NbRuCo2 [P4/mmm, No. 123], with the lattice vectors of VRuCo2 | GGA-PBEsol | average nearest-neighbor distance ⟨d_NN⟩ 2.514 Å | mean distance between the niobium site and the 12 closest atoms 2.526 Å
CaZrPbO5 [P-1, No. 2], uniaxial ε_[100] = +2.4%, ε_⊥ = 0 | r²SCAN (remark: without LO-TO splitting) | maximum zone-center phonon frequency (no LO-TO splitting) 683 cm-1
Y2S2Se [Immm], +2.25% shear strain between [010] and [100] | GW (G0W0 from PBEsol) | theoretical minimum direct energy gap 3.286 eV
BaCaNi [P21/m], +1% uniaxial strain along [100] | r2SCAN+rVV10 | average volume per atom 35 Å³ per atom
TiW2 [Fd-3m, No. 227] | AM05 | ΔH_f 0.1 eV per atom
AuZn [Pmma, No. 51] | GGA-PBEsol | theoretical band gap 0.0 eV; vs experiment: AuZn (CsCl type, Pm-3m): band gap = 0 eV (a metal, no gap)
SrPdAs [P63/mmc] | SCAN | DOS within ~0.2 eV of E_F 0.626 states/eV per atom
RbK2TlBr4 [P2/m], +2.4% biaxial strain in the (001) plane | r²SCAN (remark: without LO-TO splitting) | maximum zone-center phonon frequency (no LO-TO splitting) 125 cm-1